[r2SCAN meta-GGA] Tl3InP2Bi2 (C2) (remark: doubtful: differences from other cells or methods may come from unequal k-meshes, smearings or other settings; without LO-TO splitting): highest-frequency Γ mode without LO–TO splitting = 288 cm^-1
[r2SCAN meta-GGA] tetragonal GaAg3Sr (I4mm, No. 107) (remark: without LO-TO splitting): highest-frequency Γ mode without LO–TO splitting = 184 cm^-1
[DFT (PBEsol)] TiAl2Si (I-4m2) (remark: without LO-TO splitting): highest-frequency Γ mode without LO–TO splitting = 371 cm^-1
[HSE06 hybrid DFT] tetragonal AlLuY2O (P4/mmm, No. 123), under 15 GPa (remark: without LO-TO splitting): highest-frequency Γ mode without LO–TO splitting = 538 cm^-1
[DFT (PBEsol)] LiIrBi2O6 (R3) (remark: without LO-TO splitting): highest-frequency Γ mode without LO–TO splitting = 623 cm^-1
[SevenNet-l3i5 (machine-learned potential)] Mg3Zn3HfO8 (C2/m) (remark: without LO-TO splitting): highest-frequency Γ mode without LO–TO splitting = 635 cm^-1
[DFT (PBEsol)] monoclinic Al2SSe2 (Cc, No. 9), ε_biax = -2% in the (010) plane (remark: without LO-TO splitting): highest-frequency Γ mode without LO–TO splitting = 485 cm^-1
[DFT (PBEsol)] IrGa (Pnma) (remark: without LO-TO splitting): highest-frequency Γ mode without LO–TO splitting = 258 cm^-1
[CHGNet 0.3.0 (machine-learned potential)] tetragonal RhNb (P4/mmm, No. 123), [100]–[001] shear strain: +3.6% (remark: without LO-TO splitting): highest-frequency Γ mode without LO–TO splitting = 151 cm^-1
[MACE-MPA-0 (machine-learned potential)] orthorhombic HfYNO2 (I212121, No. 24) (remark: without LO-TO splitting): highest-frequency Γ mode without LO–TO splitting = 810 cm^-1
[PET-OMAD-S (machine-learned potential)] rhombohedral ordered Sn0.5Ge2.5C (R3m, No. 160), (0001)-plane biaxial strain: +1.5%, cell clamped out of plane (remark: without LO-TO splitting): highest-frequency Γ mode without LO–TO splitting = 820 cm^-1
[SevenNet-l3i5 (machine-learned potential)] hexagonal Al4La3Ge2 (P-62m, No. 189) (remark: without LO-TO splitting): highest-frequency Γ mode without LO–TO splitting = 245 cm^-1
[SevenNet-0 (machine-learned potential)] tetragonal NiFe2Mn2 (I4mm, No. 107), ε_[001] = +1%, uniaxial (remark: without LO-TO splitting): highest-frequency Γ mode without LO–TO splitting = 409 cm^-1
[MACE-MPA-0 (machine-learned potential)] orthorhombic VZrHf2N4 (Pmmm, No. 47) (remark: without LO-TO splitting): highest-frequency Γ mode without LO–TO splitting = 504 cm^-1
[r2SCAN meta-GGA] monoclinic ordered Hf0.5Zr0.5O2 (P21/c, No. 14) (remark: without LO-TO splitting): highest-frequency Γ mode without LO–TO splitting = 797 cm^-1
[HSE06 hybrid DFT] cubic Ru2LiSi (Fm-3m, No. 225), in the LiCo2Si lattice (remark: without LO-TO splitting): highest-frequency Γ mode without LO–TO splitting = 657 cm^-1
[r2SCAN meta-GGA] cubic InPdPtY (F-43m, No. 216) (remark: without LO-TO splitting): highest-frequency Γ mode without LO–TO splitting = 176 cm^-1
[DFT (PBEsol)] triclinic W2BiCuO8 (P1, No. 1) (remark: without LO-TO splitting): highest-frequency Γ mode without LO–TO splitting = 874 cm^-1
[r2SCAN meta-GGA] orthorhombic PtCoW (Imm2, No. 44), ε_[010] = -1%, uniaxial (remark: without LO-TO splitting): highest-frequency Γ mode without LO–TO splitting = 233 cm^-1
[HSE06+D3] monoclinic ZrS3 (P21/m, No. 11), ε_[100] = +2%, uniaxial (remark: without LO-TO splitting): highest-frequency Γ mode without LO–TO splitting = 560 cm^-1; vs experimental value: unstrained ZrS3 (P21/m): highest zone-centre phonon 530 cm⁻¹ (298 K, Ag mode, Raman)
[DFT (PBEsol)] Tl3NbS4 (I-43m) (remark: without LO-TO splitting): highest-frequency Γ mode without LO–TO splitting = 419 cm^-1
[PET-MAD-S 1.6 (machine-learned potential)] tetragonal Mo8W (I4/mmm, No. 139), ε_biax = +1.2% in the (100) plane (remark: without LO-TO splitting): highest-frequency Γ mode without LO–TO splitting = 233 cm^-1
[DFT (PBEsol)] Ta4NiCo (I422), +1.5% uniaxial strain along [001], other dimensions held (remark: without LO-TO splitting): highest-frequency Γ mode without LO–TO splitting = 320 cm^-1
[MACE-MPA-0 (machine-learned potential)] InGa2AsSb2 (P3m1), -4.5% biaxial strain in the (10-10) plane (remark: without LO-TO splitting): highest-frequency Γ mode without LO–TO splitting = 224 cm^-1